{"formula": "SiC", "sg": "Pnma", "lab value": "SiC (6H, P63mc): hole mass 1 m_e (p-type, Hall measurements)", "xc": "r2SCAN, averaged at 300 K, over all directions", "mean hole effective mass mh* [m0]": 1.34}
{"formula": "Cd(OH)F", "sg": "P6_3mc", "xc": "r2SCAN+rVV10, averaged at 300 K", "mean hole effective mass mh* [m0]": 2.64}
{"formula": "Y2GeO5", "sg": "C2/c", "xc": "r2SCAN, without spin-orbit coupling, averaged at 300 K, over all directions", "mean hole effective mass mh* [m0]": 3.99}
{"formula": "Ga(OH)2F", "sg": "P-1", "xc": "r2SCAN, averaged at 300 K, over all directions", "mean hole effective mass mh* [m0]": 5.73}
{"formula": "MgZnO2", "sg": "Pmc21", "xc": "r2SCAN+rVV10, averaged at 300 K", "mean hole effective mass mh* [m0]": 2.78}
{"formula": "Mg11CdZn12O24", "sg": "P-3m1", "xc": "r2SCAN+rVV10, averaged at 300 K", "mean hole effective mass mh* [m0]": 3.10}
{"formula": "LiGaSe2", "sg": "Pna2_1", "xc": "r2SCAN+rVV10, without spin-orbit coupling, averaged at 300 K, over all directions", "mean hole effective mass mh* [m0]": 0.88}
{"formula": "Sn(SO4)F2", "sg": "P2_1/c", "xc": "r2SCAN+rVV10, averaged at 300 K", "mean hole effective mass mh* [m0]": 4.02}